Within a mean-field microkinetic model on optB88-vdW//rev-vdW-DF2 (worse than guessing on published processes), thermal ALD of Ir on Ir(211) from Ir(EtCp)(cod), then H2 (doses: 10 Pa for 2 s then 100 Pa for 10 s, with 5 s purges, cod: 1,5-cyclooctadiene) (remark: this model missed its lab check; every site acts as a step edge in the model; the precursor already loosens a ligand as it lands; the model has no sink for the precursor's carbon, so any that stays limits growth; self-limited growth) is found to have a net Ir growth per cycle (400 °C) of 1.4 atoms/nm².